We ran PBEsol+SOC on trigonal titanium disilicide in P3<sub>2</sub>12 and found that its DOS within ~0.4 eV of E<sub>F</sub> is 0.418 states/eV per atom.
When a potassium atom occupying a strontium lattice site (K<sub>Sr</sub>) in tetragonal SrMg<sub>6</sub>Ag<sub>2</sub> in P4/mmm (sublattice concentration 1/4) is calculated with HSE, the DOS within ~0.4 eV of E<sub>F</sub> is 0.318 states/eV per atom.
When cubic MgLa<sub>3</sub>O in Pm-3m is calculated with GGA-PBEsol, the DOS within ~0.4 eV of E<sub>F</sub> is 0.853 states/eV per atom.
We ran r2SCAN+SOC on an indium atom occupying an aluminum lattice site (In<sub>Al</sub>) in MoSi2-type Au<sub>2</sub>Al (sublattice concentration 1/9) and found that its DOS within ~0.4 eV of E<sub>F</sub> is 0.234 states/eV per atom.
When a copper atom occupying a platinum lattice site (Cu<sub>Pt</sub>) in monoclinic La<sub>3</sub>IrPt in C2/m (sublattice concentration 1/6) is calculated with HSE, the DOS within ~0.4 eV of E<sub>F</sub> is 0.612 states/eV per atom.
When neutral magnesium on the yttrium site (Mg<sub>Y</sub>) (14-fold site) in tetragonal Mg<sub>2</sub>Y<sub>3</sub>Ag in P4/mmm (24-atom host supercell) is calculated with HSE12s, the DOS within ~0.4 eV of E<sub>F</sub> is 0.709 states/eV per atom.
We ran SCAN+rVV10 on a Bi atom occupying an Ir lattice site (12-fold site) in iridium silicide (Ir₃Si) in I4/mcm (on 1 of 24 sublattice sites) and found that its DOS within ~0.4 eV of E<sub>F</sub> is 0.427 states/eV per atom.
When an iron atom occupying a vanadium lattice site (Fe<sub>V</sub>) (site 2 of 2) in hexagonal V<sub>2</sub>Ir<sub>3</sub>Pt<sub>3</sub> in P-6m2 (sublattice concentration 1/6) is calculated with GGA-PBEsol, the DOS within ~0.4 eV of E<sub>F</sub> is 0.846 states/eV per atom, the electron spin polarization in an energy window around E<sub>F</sub> is 0.62 %, the net spin magnetisation per cell is 4.213 Bohr magnetons and the max. atomic spin moment m<sub>s</sub> is 3.011 Bohr magnetons.
We ran HSE on a neutral Rh-on-Zn antisite (next to 4 Rh and 4 Zn) in Sr2Rh5Zn5 in Pmmm (24-atom cell) and found that its DOS within ~0.4 eV of E<sub>F</sub> is 0.404 states/eV per atom.
When tetragonal MgLa<sub>4</sub>Cu in P4/mmm is calculated with GGA-PBEsol, the DOS within ~0.4 eV of E<sub>F</sub> is 1.203 states/eV per atom, the G<sub>H</sub> is 16.15 GPa, the Young's modulus E in the Hill approximation is 41.01 GPa, the elastic tensor component C<sub>11</sub> is 54.75 GPa, the elastic tensor component C<sub>12</sub> is 20.13 GPa and the elastic tensor component C<sub>13</sub> is 25.45 GPa.
When a neutral Ta-on-Mo antisite in Ta4MoCr in P4/mmm (24-atom cell) is calculated with r2SCAN+rVV10, the DOS within ~0.4 eV of E<sub>F</sub> is 1.030 states/eV per atom.
We ran GGA-PBEsol on a neutral Ga-on-Pt antisite (site 1 of 3) in Ca2MnPt4Ga3 in P-4m2 (30-atom cell) and found that its DOS within ~0.4 eV of E<sub>F</sub> is 0.501 states/eV per atom, its electron spin polarization in an energy window around E<sub>F</sub> is -12.62 %, its net spin magnetisation per cell is 12.06 Bohr magnetons and its max. atomic spin moment m<sub>s</sub> is 3.702 Bohr magnetons.
We ran r2SCAN-L on a hafnium atom occupying an yttrium lattice site (Hf<sub>Y</sub>) (next to 5 P and 1 Se) in tetragonal Y<sub>4</sub>P<sub>3</sub>Se in I4/mmm (sublattice concentration 1/16) and found that its DOS within ~0.4 eV of E<sub>F</sub> is 0.257 states/eV per atom.
When neutral zinc on the copper site (Zn<sub>Cu</sub>) in orthorhombic Cu<sub>2</sub>ZnSnSe<sub>2</sub>Te<sub>2</sub> in Fmm2 (32-atom host supercell) is calculated with GGA-PBEsol, the DOS within ~0.4 eV of E<sub>F</sub> is 0.205 states/eV per atom.
We ran r²SCAN on hexagonal MoRu<sub>5</sub> in P-6m2 and found that its DOS within ~0.4 eV of E<sub>F</sub> is 0.892 states/eV per atom.
We ran GGA-PBEsol on triclinic Ti<sub>4</sub>Ir<sub>3</sub> in P-1 and found that its DOS within ~0.4 eV of E<sub>F</sub> is 0.809 states/eV per atom, its G<sub>H</sub> is 84.18 GPa, its Young's modulus E in the Hill approximation is 224.6 GPa, its polycrystalline Poisson's ratio ν (Hill average) is 0.334, its polycrystalline longitudinal sound velocity is 5.207 km s⁻¹ and its polycrystalline shear wave velocity is 2.601 km s⁻¹.
We ran OFR2 on rhombohedral Zr<sub>2</sub>Ti<sub>2</sub>VN<sub>5</sub> in R-3m (remark: doubtful: the cell's symmetry or starting geometry may have kept it from a lower structure) and found that its DOS within ~0.4 eV of E<sub>F</sub> is 0.501 states/eV per atom.
We ran GGA-PBEsol on a neutral Ba vacancy (next to 8 Ba, 3 Ga and 4 Ge) in Ba4Ga3Ge in Pmm2 (32-atom cell) and found that its DOS within ~0.4 eV of E<sub>F</sub> is 0.886 states/eV per atom.
When a zirconium atom occupying a vanadium lattice site (Zr<sub>V</sub>) in L12 VRh<sub>3</sub> (sublattice concentration 1/8) is calculated with vdW-DF-cx, the DOS within ~0.4 eV of E<sub>F</sub> is 0.753 states/eV per atom.
We ran WC on the neutral tantalum vacancy (V<sub>Ta</sub>) in rhombohedral HfTaC<sub>2</sub> in R-3m (28-atom host supercell) and found that its DOS within ~0.4 eV of E<sub>F</sub> is 0.238 states/eV per atom.
When a cobalt atom occupying a platinum lattice site (Co<sub>Pt</sub>) in triclinic Sr<sub>5</sub>PtAg<sub>2</sub> in P-1 (sublattice concentration 1/4) is calculated with GGA-PBEsol, the DOS within ~0.4 eV of E<sub>F</sub> is 0.695 states/eV per atom.
We ran LDA on Pd5In6 in C2/m and found that its DOS within ~0.4 eV of E<sub>F</sub> is 0.359 states/eV per atom.
We ran LDA on hcp indium metal and found that its DOS within ~0.4 eV of E<sub>F</sub> is 0.456 states/eV per atom.
We ran OFR2 on a potassium atom occupying a strontium lattice site (K<sub>Sr</sub>) in orthorhombic Sr<sub>2</sub>Pt<sub>3</sub>AgSb<sub>4</sub> in C222 (sublattice concentration 1/6) and found that its DOS within ~0.4 eV of E<sub>F</sub> is 0.407 states/eV per atom.
When a tin atom occupying a gallium lattice site (Sn<sub>Ga</sub>) in orthorhombic AuAg<sub>4</sub>Ga in Amm2 (sublattice concentration 1/6) is calculated with r2SCAN+SOC, the DOS within ~0.4 eV of E<sub>F</sub> is 0.264 states/eV per atom.
We ran SG4 on an iridium atom occupying a rhodium lattice site (Ir<sub>Rh</sub>) in orthorhombic YRuRh<sub>2</sub>C in Cmmm (sublattice concentration 1/12) and found that its DOS within ~0.4 eV of E<sub>F</sub> is 0.529 states/eV per atom.
We ran r²SCAN on a neutral Ga-on-Pt antisite (next to 2 Ga) in Sr4Pt3Ga in Pmm2 (32-atom cell) and found that its DOS within ~0.4 eV of E<sub>F</sub> is 0.418 states/eV per atom.
We ran HISS on a titanium atom occupying a tungsten lattice site (Ti<sub>W</sub>) (site 3 of 5) in trigonal V<sub>2</sub>W<sub>5</sub>C<sub>2</sub>N<sub>5</sub> in P3m1 (dopant: Ti, 6.67%) and found that its DOS within ~0.4 eV of E<sub>F</sub> is 0.242 states/eV per atom.
When triclinic Ga<sub>8</sub>As<sub>3</sub>Sb<sub>5</sub> in P1 is calculated with GGA-PBEsol, the DOS within ~0.4 eV of E<sub>F</sub> is 0.052 states/eV per atom.
When a tin atom occupying a gallium lattice site (Sn<sub>Ga</sub>) in Ta<sub>2</sub>GaC MAX phase (sublattice concentration 1/8) is calculated with HSE, the DOS within ~0.4 eV of E<sub>F</sub> is 0.297 states/eV per atom.
When hexagonal Ti<sub>2</sub>CSi in P6<sub>3</sub>/mmc is calculated with mTASK, the DOS within ~0.4 eV of E<sub>F</sub> is 0.333 states/eV per atom.
When the neutral platinum vacancy (V<sub>Pt</sub>) in tetragonal YScRhPt in P4mm (32-atom host supercell) is calculated with GGA-PBEsol, the DOS within ~0.4 eV of E<sub>F</sub> is 0.553 states/eV per atom.